At the HSE06 level, CaBiSbB2O7 (space group R3) shows a conduction-band effective mass of 0.57 mₑ. At the HSE06@PBE level, Hf2GeSiO8 (space group I-4, no. 82) ((001) plane strained biaxially by +1%) shows a calculated electronic band gap of 6.46 eV.